{"formula": "B diffusion along the Σ7 (321)[-111] symmetric tilt grain boundary in bcc Mo", "xc": "DFT (r2SCAN)", "remark": "this method missed its lab check", "migration barrier of the interstitial B (along [-111]) [eV]": 0.78, "migration barrier of the interstitial B (along [1-45]) [eV]": 3.50}
{"formula": "B diffusion along the coincidence interface of Rh(111) with N-terminated wurtzite AlN(000-1)", "case": "surface cell ratio 4:3, misorientation 30°, ε1 = -0.1% and ε2 = -0.1% in AlN", "xc": "DFT-PBEsol", "remark": "the same calculation in r2SCAN missed its lab check; an idealized interface", "migration barrier of the interstitial B (along [-101]) [eV]": 1.23, "migration barrier of the interstitial B (along [1-21]) [eV]": 1.23}
{"formula": "B diffusion along the Σ5 (001) twist grain boundary in bcc W", "xc": "DFT (r2SCAN)", "remark": "this method missed its lab check", "migration barrier of the interstitial B (along [310]) [eV]": 2.27, "migration barrier of the interstitial B (along [-130]) [eV]": 2.27}
{"formula": "diffusion of B along the Σ9 (221)[1-10] symmetric tilt grain boundary of fcc Ir", "xc": "DFT-PBEsol", "remark": "the same calculation in r2SCAN missed its lab check", "migration barrier of the interstitial B (along [1-10]) [eV]": 0.36, "migration barrier of the interstitial B (along [11-4]) [eV]": 3.57}